[BLYP] ScInGaN3 (P3m1), +2.25% biaxial strain in the (0001) plane, other dimensions held: energy relative to the unstrained cell = 14.98 meV/atom, mean in-plane stress, positive in tension = 8.346 GPa
[DFT-PBEsol] tetragonal BaNi2As2 (I4/mmm): resistivity times mean free path, ρλ (along c) = 22.52 10⁻¹⁶ Ω m²